DFT results

We ran r2SCAN+rVV10 with HSE06 band edges on zircon-type TaBO4(100) on cubic PbTiO3(110) and found that its VBO (TaBO4 − PbTiO3) is -0.85 eV and its CBO (TaBO4 − PbTiO3) is 1.73 eV.

When substitutional B on Ge or Si sites at the Si/Si0.75Ge0.25(001) heterointerface (0.83×10¹⁴ per cm²) is calculated with r2SCAN (remark: the alloy is an ordered stand-in), the interfacial segregation energy relative to bulk Si0.75Ge0.25 is 0.01 eV and the E(impurity at interface) − E(impurity in bulk Si) is -0.07 eV.

We ran r2SCAN+rVV10 with HSE06 band edges on monoclinic Ga2Se3(010) on rhombohedral perovskite PrAlO3(10-14) (remark: 4f levels left out) and found that its VBO (Ga2Se3 − PrAlO3) is 2.88 eV and its CBO (Ga2Se3 − PrAlO3) is -0.51 eV.

When largely disordered TlZr on an a-HfO2 substrate, interfacial oxygen 7 nm⁻² is calculated with r2SCAN (remark: a learned potential made the glass; this method failed its lab check), the effective gate work function φm,eff is 3.836 eV.

When Ga(010) on BeO(11−20) is calculated with r2SCAN+rVV10 with HSE06 band edges, the n-type SBH is 4.80 eV.

We ran r2SCAN+rVV10 with HSE06 band edges on Fm-3m NbN(100) on P3121 Te(10-10) (remark: this method failed a lab check: a barrier's change between two metals on one substrate) and found that its n-type SBH is 0.42 eV and its p-type SBH is 0.00 eV.

When Fm-3m Pb(110) on R-3m KLaS2(10-14) is calculated with r2SCAN+rVV10 (remark: this method failed a lab check: work of separation), the work of separation is 0.42 J/m².

When a BaZr0.75Ti0.25O3/Ba0.5Ca0.5Zr0.5Sn0.5O3 heterostructure (substrate: BaZr0.75Ti0.25O3(001)) is calculated with a dielectric-dependent hybrid + spin-orbit coupling (remark: this method failed a lab check: barrier for electrons), the CBO (Ba0.5Ca0.5Zr0.5Sn0.5O3 − BaZr0.75Ti0.25O3) is 1.390 eV.